Simulation summary

| compound | case | theory | remark | Ga–H bond length in charge state +2 [angstrom] | harmonic wavenumber of the Ga-H stretching vibration for charge state +2 [1/cm] | anharmonically corrected Ga-H stretching frequency, q = +2 [1/cm] | harmonic ν̃(Ga–D) for defect charge +2 [1/cm] | Ga-D local vibrational mode (LVM) frequency with anharmonic correction, charge state +2 [1/cm] |
|---|---|---|---|---|---|---|---|---|
| V_O–2H complex near the Al2O3/Al0.25Ga0.75N(0001) interface | 0.8 Å into the amorphous Al2O3 from interface 1, the Ga face, (0001), of Al0.25Ga0.75N against Al2O3 | r2SCAN meta-GGA | one site in one model; this method missed its lab check | 1.688 | 1539 | 1536 | 1096 | 1095 |